First-principles data

ferroelectric orthorhombic HfO2, Al at an interstitial site (Al_i) | r2SCAN meta-GGA (remark: the spin is unsure; a lower state may be missing) | number of singly occupied orbitals in the +3 charge state: 0.0 | number of singly occupied orbitals in the +1 charge state: 0.0 | number of singly occupied orbitals in the -1 charge state: 0.0 | number of singly occupied orbitals in the -2 charge state: 1 | number of singly occupied orbitals in the -3 charge state: 0.0 | Al site-projected magnetic moment inside the PAW augmentation sphere, defect charge -2: 0.00 μB
amorphous Ga-Zn oxide (Ga:Zn = 1:5), Zn atom (bonded to 4 O at 1.90 to 2.09 Å) (the higher in coupling of 2 such), defect-free, quenched sample 5 | LAK on r2SCAN geometries (remark: such values missed their lab check; a learned potential made the glass) | ⁶⁷Zn C_Q: -18.3 MHz
gaseous ZrH(NHMe)3, name: hydridotris(methylamido)zirconium | binary-encounter-Bethe (BEB) theory on G0W0 levels//ωB97X-D3(BJ) (remark: not checked against measurements) | total electron ionization cross section at 70 eV: 23.3 Å² | total electron ionization cross section at 100 eV: 22.5 Å² | total electron ionization cross section at 200 eV: 17.8 Å² | total electron ionization cross section at 500 eV: 10.4 Å² | total electron ionization cross section at 1000 eV: 6.27 Å²
cubic In2O3, N–Mo complex (N_O–Mo_In), charge +1, spin 1/2, on the In site with 6 O at a mean 2.19 Å, about C1 symmetry, nucleus: In with 6 O at 2.12 to 2.27 Å, 3.4 Å from the atom with the most spin | DD-PBE0 on HSE06 geometries (remark: the isotropic part lacks core polarization) | ¹¹⁵In isotropic hyperfine constant: 200 MHz | anisotropic ¹¹⁵In hyperfine interaction constant b (A∥ = a + 2b): 4.34 MHz
underdense amorphous InGaZnO4 of density 4.75 g/cm³, O atom (neighbours Ga at 1.87 Å (which has 4 O), In at 2.07 Å (5 O), In at 2.24 Å (6 O); 1.81 Å from the defect) at an O vacancy (charge +2; the missing O was bonded to 2 In and 1 Ga; nearest metals Ga at 2.1 Å, In at 2.3 Å, In at 3.2 Å, In at 3.2 Å and Zn at 4.0 Å), 1 eV broadening, energy scale calibrated to ZnO's measured peak | r2SCAN with a full core hole (remark: not checked against measurements; a learned potential made the glass; includes a lasting rearrangement of the glass) | maximum cross-section σ_max of the 1st of 4 O K-edge absorption peaks: 1.08 Mb | oxygen K-edge photoabsorption cross section at peak 2 of 4: 0.94 Mb | O K-edge XAS peak height (absolute cross section, 3rd of 4 peaks): 0.57 Mb | photoabsorption cross-section σ at O K-edge peak 4 of 4: 0.52 Mb
gas-phase dissociative electron attachment e⁻ + PMe2(NEt2) → PMe2⁻ + NEt2 | CCSD(T)//ωB97X-D3(BJ) (remark: not checked against measurements) | thermochemical threshold at 0 K: 2.34 eV
amorphous indium gallium zinc oxide with an atomic ratio of In:Ga:Zn = 2:1:1, In atom (bonded to 6 O; 2.42 Å from the defect) at interstitial H (charge -1; as a hydroxyl; nearest metals In at 2.4 Å, Ga at 2.5 Å, In at 2.8 Å, In at 2.8 Å and In at 3.2 Å) | r2SCAN meta-GGA (remark: such values missed their lab check, which had only other elements; a learned potential made the glass; it may ionize in a larger cell; metals trap two of the electrons, and in HSE06 such forms are almost never as stable as charge +1; includes a lasting rearrangement of the glass) | C_Q (e²qQ/h) of ¹¹⁵In: 174 MHz | EFG asymmetry parameter η: 0.62
the gas-phase dissociative ionization e⁻ + MgCpPh → MgPh⁺ + Cp + 2 e⁻ | B2GP-PLYP-D3(BJ)//ωB97X-D3(BJ) (remark: not checked against measurements) | thermochemical threshold at 0 K: 10.18 eV
amorphous indium gallium zinc oxide with an atomic ratio of In:Ga:Zn = 5:1:3, O atom (bonded to 2 In and 2 Zn; 2.92 Å from the defect) at an O vacancy holding one H (charge +1; as H on metal; the missing O was bonded to 4 In; nearest metals In at 2.0 Å, In at 2.0 Å, In at 2.3 Å, In at 3.6 Å and In at 3.6 Å) | r2SCAN meta-GGA (remark: not checked against measurements; a learned potential made the glass; without the cell's charged background, about 0.2 eV higher per unit of positive charge; with the core hole its sign may differ) | initial-state chemical shift of the O 1s binding energy from its mean in the defect-free film: 0.04 eV | ΔE_B(O 1s, initial state) with respect to the same site in the defect-free cell: 0.10 eV
β-Ga2O3 [C2/m], S on O's site next to a vacancy of O, on the O site with 3 Ga neighbours at a mean 1.91 Å and the O site with 4 Ga neighbours at a mean 2.01 Å, net spin 1 μB at charge +3 and 0 μB at charge +2 | HSE06 hybrid DFT (remark: one charge is never the lowest (negative U); the same atoms are lower as another defect; the pair isn't bound at some charges; such energies were too low in their lab check) | vertical photoluminescence energy for electron capture at charge +3: 2.35 eV
the gas-phase ligand exchange WHBr4 + BH3 → WH2Br3 + BH2Br | ωB97M-V//ωB97X-D3(BJ) (ωB97X-V for some structures) | Eckart transmission coefficient for the highest-energy transition state at 100 °C: 1 | Eckart transmission coefficient for the highest-energy transition state at 200 °C: 1 | Eckart transmission coefficient for the highest-energy transition state at 300 °C: 1 | Eckart transmission coefficient for the highest-energy transition state at 400 °C: 1
amorphous indium gallium zinc oxide with an atomic ratio of In:Ga:Zn = 3:2:1, In atom (with a share of the trapped electrons; neighbours O at 2.16, 2.21 and 2.48 Å; nearest metal In at 2.97 Å; 3.63 Å from the defect) at an O vacancy holding one H (charge -1; as H on metal; the missing O was bonded to 1 In, 2 Ga and 1 Zn; nearest metals Ga at 1.8 Å, Ga at 2.2 Å, In at 2.5 Å, Ga at 3.0 Å and Zn at 3.2 Å) | LAK on r2SCAN geometries (remark: such values missed their lab check, which had only other elements; a learned potential made the glass; it may ionize in a larger cell; metals trap two of the electrons, and in HSE06 such forms are almost never as stable as charge +1; includes a lasting rearrangement of the glass) | C_Q (e²qQ/h) of ¹¹⁵In: 333 MHz | EFG asymmetry parameter η: 0.64